CrRhGa (space group P3m1) was studied in DFT (r2SCAN), where its average volume per atom equals 14.0 A^3/atom.